Q: What does HSE06 hybrid DFT give for H_i in amorphous InGaZnO₄ (remark: a learned potential made the glass; probably too shallow; leaves out levels buried in the valence band)?
A: The standard deviation over sites of the filled Kohn-Sham level of H (charge -1) is 0.22 eV.